DFT results

Compound; Symmetry; System; Method; Remark; Result
NbW2Mo; Fm-3m; (110) surface, 9.0 Å film; MACE-MPA-0 (machine-learned potential); -; surface energy σ 2.98 J m⁻²
KCuTe; P-6m2; neutral K vacancy, 24-atom cell; r²SCAN; -; "average nearest-neighbor outward relaxation at the defect site -0.004 angstrom; largest host-atom relaxation distance 0.056 angstrom"
LaNi2Si2; P4/nmm, #129; (100) surface plane, 4.0 Å thick; HSE; -; calculated electronic band gap 0.00 eV
zeta′-Au5Sn; -; iron incorporated on the gold sublattice (Fe_{Au}) (next to 9 Au and 3 Sn), site fraction 1/20; r²SCAN; -; "average nearest-neighbor distance at the 12-coordinate dopant site 2.902 angstrom; ΔV_atom/V_atom -0.855 %"
Sr2IrCoSi2; P-4m2, #115; iron incorporated on the iridium sublattice (Fe_{Ir}), site fraction 1/4; LDA; doubtful: it includes the strain energy of another functional's geometry; substitution energy E_sub 0.99 eV
TiIr2In; I4/mmm; neutral In-on-Ti antisite, 32-atom cell, from the pure elements; SevenNet-l3i5 (machine-learned potential); -; ΔEf 1.81 eV
UOs2Si2; Fmmm; Bi substituting for Si, 1 in 16; rVV10; -; "density of states within about 0.4 eV of the Fermi energy 0.908 states/eV per atom; spin polarization around the Fermi energy 2.42 %; total spin magnetic moment of the cell 0.125 μB; maximum atom-resolved spin moment 1.746 μB"
T′-La2CuO4; I4/mmm; Nb substituting for La, 1 in 10; r²SCAN; -; density of states within about 0.4 eV of the Fermi energy 0.092 states/eV per atom
TaNi6Al; P4/mmm; -; r²SCAN; -; "lattice parameter along the a axis 3.597 angstrom; cell parameter along the c axis 7.092 angstrom; theoretical density 10.13 g cm⁻³; average nearest-neighbor distance ⟨dNN⟩ 2.513 angstrom; Ni–neighbour distance averaged over the 12 closest atoms 2.532 angstrom"
Hg3ZrS2Cl6; P21/c, #14; neutral zirconium vacancy (V_{Zr}), 48-site supercell; CAM-B3LYP; doubtful: the cell, or its vacuum, may be too small for this result; "calculated max. energy gap near EF 3.247 eV; calculated highest occupied to lowest unoccupied eigenvalue gap 3.247 eV"
Sc2NiIn8; P4/mmm, #123; neutral scandium vacancy (V_{Sc}), supercell size: 33 atoms, reference: pure elements; GGA-PBEsol; -; ΔEf 1.60 eV
Hf5TaC4N2; P-3m1, #164; neutral hafnium vacancy (V_{Hf}) (site 3 of 3), 36-site supercell; r²SCAN; -; "average nearest-neighbor outward relaxation at the defect site 0.109 angstrom; largest host-atom relaxation distance 0.148 angstrom"
half-Heusler MgNiSb; -; silver incorporated on the magnesium sublattice (Ag_{Mg}), site fraction 1/8; rSCAN; doubtful: it includes the strain energy of another functional's geometry; substitution energy E_sub 1.39 eV
Sc2Mo2B3; P-1, #2; -; HSE; -; volume 14.0 Å³/atom
NiAuBi3; P21/m, #11; -; SG4; -; volume 23.8 Å³/atom
YbHg; Pm-3m, #221; neutral antisite ytterbium on the mercury sublattice (Yb_{Hg}), 32-site supercell; r²SCAN; -; "average nearest-neighbor outward relaxation at the defect site 0.159 angstrom; largest host-atom relaxation distance 0.184 angstrom"